Simulation summary

silanol-terminated SiO₂ (α-cristobalite, (101) face) with 4.9 single ≡Si–OH sites per nm², surface O atom (bonded to H and Si, and to Hf of the adsorbate; level with the adsorbate-free surface's top heavy atom) beside the adsorbed product of the step O-Hf(OEt)3* + H2O → O-Hf(OH)(OEt)2* + EtOH (earlier: Hf(OEt)4 monomer binds at O-H and loses OEt as EtOH), adsorbed at an areal density of 0.61/nm²; r²SCAN ΔSCF on r²SCAN+rVV10 geometries (remark: its lab check passed, but had no case like this; the product may have lower forms); oxygen 1s ionisation energy referred to the adsorbate-free surface's vacuum level after calibration against a single measured line: 539.47 eV; binding energy offset of the oxygen 1s photoemission peak from the substrate's own peak: 1.49 eV; initial-state part of BE(O 1s) − BE(substrate O 1s): 1.21 eV; O 1s core-level shift from the substrate line (final-state part only): 0.28 eV
hydroxylated monoclinic HfO2(-111), with 2.3 terminal OH and 2.3 bridging OH per nm², surface O atom (bonded to H and 2 Hf; 0.3 Å below the adsorbate-free surface's top heavy atom) beside the adsorbed product of the step O-H* + SiMe3(NMe2) → O-SiMe3* + HNMe2, coverage 0.76 per nm²; HSE06 ΔSCF on r²SCAN+rVV10 geometries (remark: its lab check passed, but had no case like this; the product may have lower forms); oxygen 1s ionisation energy referred to the adsorbate-free surface's vacuum level after calibration against a single measured line: 536.28 eV; binding energy offset of the oxygen 1s photoemission peak from the substrate's own peak: 1.08 eV